Calculated properties

HfO₂(1̄11) (monoclinic, clean surface), Si atom (bonded to 3 Cl and Si) of intact adsorbed Si2Cl6, coverage 0.76 per nm² | PBEsol ΔSCF on r²SCAN+rVV10 geometries (remark: not checked against measurements; at best metastable, as a reacted form is lower) | Si 2p3/2 binding energy minus that of Si bonded to 3 Cl and Si in gaseous Si₂Cl₆ -1.58 eV
hydroxylated (111)-oriented slab of bixbyite Y₂O₃ with 3.1 bridged OH groups per nm², surface O atom (bonded to H and 3 Y; 0.6 Å below the adsorbate-free surface's top heavy atom) beside reacted acetic acid (split into C2H3O2 (on Y) and H (on O)), coverage 0.52 per nm² | r²SCAN+rVV10 (remark: other products may be lower) | oxygen–hydrogen bond length 0.96 Å | shortest O–Y bond length 2.35 Å | longest O–Y bond length 2.48 Å
gas-phase ligand exchange Pt(MeCp)(CH3)3 + SiH(CH3)3 → PtH(MeCp)(CH3)2 + Si(CH3)4 | r²SCAN-D4//ωB97X-D3(BJ) (remark: not checked against measurements) | H(products) − H(reactants) at 298 K -59.7 kJ mol⁻¹
diamond (carbon), substitutional Se, charge +1, spin 1/2, about Cs symmetry, nucleus: C with 3 C at 1.49 to 1.54 Å and 1 Se at 1.80 Å, 1.8 Å from the atom with the most spin, mean of 2 alike | r²SCAN on HSE06 geometries (remark: in a test radical the isotropic part was over 25% off the all-electron value) | ¹³C Fermi contact term a 97.9 MHz | anisotropic ¹³C HFC A_aniso (A∥ = A_iso + 2A_aniso) 16.3 MHz
α-arsenic(III) selenide, Li at an interstitial site, with the pure elements as reservoirs | HSE06 hybrid DFT (remark: a lower state may be missing; not checked against measurements) | formation energy (EF = Eg/2) -1.61 eV | q minimizing the formation energy E_f(q) at EF = Eg/2 above the VBM 1 e | formation energy (charge +1, Fermi level at VBM) -2.63 eV
gallium(III) nitride, vacancy on the Ga sublattice, net spin 0 μB at charge +1 and 1 μB at charge 0, in a metastable form at charge 0 | HISS (remark: the spin is unsure; may be a broken-symmetry spin state; the carrier's state changes on the way, so the curve is extrapolated; from an extrapolated curve; such barriers missed their lab check, and real ones can be far lower) | classical thermal barrier for electron capture from the 1D configuration-coordinate model, starting charge state +1 1.58 eV
aqueous oxidation of the Si-Si bond of SiH2(NH2)-SiH3 (a cluster model of silicon-rich nitride) by peracetic acid, 3 further explicit waters, etchant at 1 mol/L, multistep oxidation | r²SCAN-D4/SMD//B3LYP-D4 (remark: this method missed its lab check; probably overstates the barrier, as another protonated group would leave first) | Δ‡G at 25 °C (greatest increase from the reactants or any preceding local minimum) 17.1 kJ mol⁻¹ | common logarithm of the transition-state theory (TST) rate per bond per second in 1 molar etchant at 25 °C 9.8
amorphous indium zinc oxide with an atomic In:Zn ratio of 1:2, Zn atom (bonded to 3 O and 1 H; to 4 O without the defect; 1.80 Å from the defect) at an O vacancy holding two H (charge 0; as two H on metals; the missing O was bonded to 1 In and 3 Zn; nearest metals Zn at 1.9 Å, Zn at 2.0 Å, In at 2.1 Å, Zn at 2.7 Å and Zn at 2.9 Å) | r2SCAN meta-GGA (remark: not checked against measurements; a learned potential made the glass; with the core hole its sign may differ) | initial-state Zn 1s core-level shift (CLS) from the mean Zn binding energy in the defect-free film 0.91 eV | initial-state contribution to the Zn 1s binding energy shift, referenced to the same atom with no defect present 0.67 eV
Be-Ge co-doped wurtzite GaN with 16.7% Be and 16.7% Ge on the cation sites, stress-free, one quasi-random Ga32Be8Ge8N48 cell | DFT (PBEsol) (remark: not checked against measurements) | √(C33^D/ρ) 8.20 km/s
gaseous InF2(NH2), name: amidodifluoroindium | G0W0@ωB97X-D3(BJ)//ωB97X-D3(BJ) (remark: not checked against measurements) | negative of the energy of occupied level 8 relative to vacuum, counted from the highest, degenerate levels grouped 25.4 eV | negative of the energy of occupied level 9 relative to vacuum, counted from the highest, degenerate levels grouped 26.0 eV | negative of the energy of occupied level 10 relative to vacuum, counted from the highest, degenerate levels grouped 27.6 eV | negative of the energy of occupied level 11 relative to vacuum, counted from the highest, degenerate levels grouped 35.0 eV
near-interface V_N, Si₃N₄ on the polar faces of Al₀.₂₅Ga₀.₇₅N, 1.5 Å into the amorphous Si3N4 from interface 1, the metal face, (0001), of Al0.25Ga0.75N against Si3N4, at a site bonded to 1 Ga + 2 Si | HISS (remark: one site in one model; shallow levels aren't counted; the defect moves or rebonds away from this site) | q(EF = E_VBM), Al₀.₂₅Ga₀.₇₅N 1 e | stable charge state for the Fermi level at the Al₀.₂₅Ga₀.₇₅N conduction band minimum -1 e
bare CoSi2(111), ending in a Si-Co-Si trilayer, ordered monolayer of the amine C12H27N (R-NH2 → RNH2*, R = dodecyl), 3.28 molecules per nm², 2 per cell | r²SCAN+rVV10 on rev-vdW-DF2 geometries (remark: this kind of calculation missed its lab check; such changes were mostly too negative) | work-function modification Δϕ due to the coating -2.93 eV